Calculated properties

Within r2SCAN, DyNi₂B₂ [C2/c] (remark: 4f moments left out) is found to have a net spin moment of 0.00 μB per atom.
A (110)-oriented surface of tetragonal La₂CoO₄ [I4/mmm] was studied in r2SCAN, where its surface formation energy equals 0.94 J m⁻².
LaMgAl₃ [I4mm] was studied in r2SCAN, where its cell volume per atom equals 22.5 A^3/atom.
The (100) surface of Bi2SeS2 [Pnma] was studied in r2SCAN+rVV10, where its surface formation energy equals 0.26 J m⁻².
Within r2SCAN, a (113̄)-oriented surface of monoclinic Sr₂ZnWO₆ is found to have a surface formation energy of 1.09 J m⁻².
Within r2SCAN, Zn₂Te₃O₈ [C2/c] (gap: HSE06, wavelength: 589, thickness: 500) is found to have a calculated EP at the smallest direct gap of 0.75 eV.
Within r2SCAN, Ba₃OsO₇ [P4/mbm] is found to have a K0 of 83 GPa.
Within HSE06, Al5As3Se3 [Pmm2] is found to have a net spin moment of 0.00 μB per atom.
Within a photodiode's simulation (drift-diffusion, with HSE06's gap and AMSET on r2SCAN's bands), K₂Sn(BO₃)₂ [R3̄m] (wavelength: 213, thickness: 1000, diameter: 30, bias: 2, gap: HSE06, bands: semilocal) is found to have a photodetector bandwidth of 3.12 GHz, a quantum efficiency η at λ = 213 nm of 76 %, a bandwidth-efficiency product (BEP) of 2.38 GHz and a saturation photocurrent per unit area of 953.0 A/cm².
Within PBEsol, Ba₂Ni₃N₂ [Aea2] is found to have a calculated density of 6.05 g cm⁻³, a decomposition energy ΔEd (compound minus competing phases) of 0 meV atom⁻¹ and a N(EF) of 0.75 per eV per atom.
Within r2SCAN, Y₂FeSbO₇ [Imma] is found to have a rigidity modulus of 101 GPa and an elastic modulus of 256 GPa.
ThRhC₂ [Amm2] was studied in r2SCAN, where its cell volume per atom equals 14.5 A^3/atom.
Within r2SCAN+U, Sr₃FeSi₂O₈ [Pmc2₁] is found to have a lowest optic-mode frequency ω_opt,min of -95 1/cm.
Within r2SCAN, Ti₅Si₃N [P6₃/mcm] is found to have a plasma frequency anisotropy ωp,mid/ωp,max along the principal axes of 0.74, a total solar absorptance of a smooth, flat surface of 47 %, a T_vis (daylight, 10 nm thick film) of 24 %, a Q_LSP (−ε′/ε″) at 633 nm of 0.00, an optical reflectivity at a wavelength of 633 nm of 52 % and a variation of reflectance R with polarisation at 633 nm of 6 points.
The (221) surface of Li4TiO4 [Cmcm] was studied in r2SCAN, where its surface formation energy equals 0.77 J m⁻².
Within r2SCAN+rVV10, Ca₃Bi₂O [Cmcm] is found to have a formation energy from the elements of -1.69 eV/atom.